Simulation summary

r2SCAN+rVV10 gives the band of the Hf-N stretch of N bonded to two C and Hf (the highest in wavenumber of 3 such; one mode per cell) at the reacting site after the step O-H* + Hf(NEtMe)4 → O-Hf(NEtMe)3* + HNEtMe on amorphous SiO2 with 4.1 OH per nm² (1.5 nm² cell) (remark: one small patch, and a learned potential made the glass; the product may have lower forms) a bond length averaged over the stretching bonds of 2.000 Å, a longitudinal Cartesian force constant between the bonded atoms of 21.0 eV/Å² and a contribution of the assigned motion to the band of 35 %.